Calculated properties

When intermetallic LiAu$_{2}$ (space group P$\bar{3}$m1, trigonal) is calculated with optB88-vdW, the mean atomic volume is 16.5 Å^3/atom. We ran LDA+U on BaSrTi2O6 (space group Pm) (-3% uniaxial strain along [100]) (remark: doubtful) and found that its hole conductivity effective mass (directional harmonic mean) is 1.237 m₀.